Computed values

Within WC, a neutral magnesium-on-platinum antisite defect (Mg_Pt) in Mg1 Pt1 Te1 in F-43m, no. 216 (pure-element reservoirs, 24-atom supercell) (remark: doubtful: it includes the strain energy of another functional's geometry) is found to have a defect formation energy of 2.4 eV.

a CsCl-type LuCd(110) slab (10.2 Å thick layer) was studied in HSE (remark: doubtful: it includes the strain energy of another functional's geometry), where its surface energy equals 1.1 J/m2.

A neutral indium-on-tin antisite defect (In_Sn) (site 2 of 3) in In1 Rh3 Sn4 Sr2 in P-4m2, no. 115 (30-atom supercell) was studied in GGA-PBEsol, where its density of states within about 0.4 eV of the Fermi level equals 0.599 states/eV per atom.

Within PBE0, a molybdenum dopant on a magnesium site (Mo_Mg) in zinc-blende MgSe (substitution level 1/27) (remark: doubtful: a hybrid seldom loses a moment, so this one has probably kept a false state from its start) is found to have a calculated widest gap near the Fermi level of 2.217 eV, a calculated gap between filled and empty levels of 2.217 eV, a net spin moment of the cell of 0.000 μB and a largest spin moment on one atom of 0.000 μB. Measurements on undoped MgSe (zinc blende, F-43m) find a band gap of 4.05 eV (300 K).

Within revTPSS, a neutral indium-site vacancy (V_In) in In2 Li1 Pt1 in Fm-3m, no. 225 (32-atom supercell) is found to have a density of states within about 0.4 eV of the Fermi level of 0.287 states/eV per atom.

Within LDA, a neutral Hf vacancy in HfTaW2Si2 in Fmm2 (36-atom cell) is found to have a density of states within about 0.4 eV of the Fermi level of 0.670 states/eV per atom.

A platinum dopant on a palladium site (Pt_Pd) (next to 4 Ag and 8 Pd) in Ag1 Hf1 Pd6 in P4/mmm, no. 123 (substitution level 1/24) was studied in PET-OMat-S (machine-learned potential), where its substitution energy equals 0.0 eV.

Within r²SCAN, Cu substituting for Si in Y5Si3 in P63/mcm (1 in 12) is found to have a substitution energy of 2.2 eV.

Bi substituting for Pb (site 2 of 3) in PbCdS2 in Cm (16.7% Bi) was studied in r2SCAN+rVV10, where its calculated widest gap near the Fermi level equals 1.144 eV and its calculated gap between filled and empty levels equals 0.000 eV.

Within r2SCAN+rVV10, a hafnium dopant on an aluminum site (Hf_Al) in D03 Fe3Al (substitution level 1/8) is found to have a substitution energy of 0.6 eV.

Within r2SCAN+D3(BJ), a tin dopant on a tellurium site (Sn_Te) in 1T-NbTe2 (25% Sn-doped) is found to have a density of states within about 0.4 eV of the Fermi level of 0.560 states/eV per atom.

Within optB88-vdW, an Au4 Bi3 Sn2(100) slab in C2/m, no. 12 (11.8 Å thick layer) (remark: doubtful: it includes the strain energy of another functional's geometry) is found to have a surface energy of 0.4 J/m2.